Task: estimate the DD-PBE0 + transition-state theory with r2SCAN prefactors result for H_i defect in amorphous In-Ga oxide, cation ratio In:Ga = 3:1 (180-atom model no. 1) (remark: a learned potential made the glass; the activation energy is too high, to judge by measurements).
Answer: defect diffusivity at 100 °C in charge state +1, as log10(D in cm²/s) -18.0, defect diffusivity at 200 °C in charge state +1, as log10(D in cm²/s) -14.5, defect diffusivity at 300 °C in charge state +1, as log10(D in cm²/s) -12.2 and defect diffusivity at 400 °C in charge state +1, as log10(D in cm²/s) -10.6

Q: What does DD-PBE0 + transition-state theory with r2SCAN prefactors give for interstitial H in amorphous InGaZnO4 (168-atom sample no. 4) (remark: a learned potential made the glass; the activation energy is too high, to judge by measurements; the highest saddle's energy is only estimated)?
A: The defect diffusivity at 100 °C in charge state +1, as log10(D in cm²/s) is -20.4, the defect diffusivity at 200 °C in charge state +1, as log10(D in cm²/s) is -16.1, the defect diffusivity at 300 °C in charge state +1, as log10(D in cm²/s) is -13.4 and the defect diffusivity at 400 °C in charge state +1, as log10(D in cm²/s) is -11.4.